{"formula": "BiLa₃Se₆", "sg": "Cmc2₁", "xc": "r2SCAN shifted to the HSE06 gap+SOC", "refractive index at 589 nm (along a)": 3.05, "refractive index at 589 nm (along b)": 2.85, "refractive index at 589 nm (along c)": 3.61}
{"formula": "C₈H₁₁N₅O₃", "sg": "P-1", "xc": "r2SCAN+rVV10 shifted to the HSE06 gap", "refractive index at 589 nm (at 39° from a)": 1.48, "refractive index at 589 nm (at 45° from c)": 1.87, "refractive index at 589 nm (another way at 45° from c)": 1.96}